[DFT-r2SCAN] Si on Hf's site near the interface of monoclinic HfO2(001) on amorphous SiO2, 5.8 Å into the monoclinic HfO2 from interface 1, at a site bonded to 7 O (remark: one site in one model; a metastable level in HSE06; its depth differs with its charge; the same calculation in HSE06 missed its lab check): trap level Et(+1/0) above EV of monoclinic HfO2 = 0.16 eV